DFT results

| Compound | Symmetry | Case | Theory | Result | expt. |
|---|---|---|---|---|---|
| La-Sc-Sn compound La2ScSn2 | No. 71 | - | DFT-r2SCAN | lattice parameter a 4.653 Å; lattice parameter b 6.609 Å; c-axis lattice parameter 10.01 Å; density 6.046 g cm⁻³; average nearest-neighbour interatomic distance 3.137 Å | - |
| tetragonal yttrium niobate | - | at 6 GPa | DFT-r2SCAN | lattice parameter a 5.143 Å; c-axis lattice parameter 10.78 Å; density 5.726 g cm⁻³; average nearest-neighbour interatomic distance 1.943 Å; shortest O nearest-neighbour distance 1.870 Å; largest O–ligand distance in the first coordination shell 1.870 Å | YNbO4 (fergusonite, tetragonal, I41/a) at ambient pressure: density = 5.7 g/cm³ (natural mineral); YNbO4 (scheelite, I41/a) at ambient pressure: a = 5.16, c = 10.91 Å |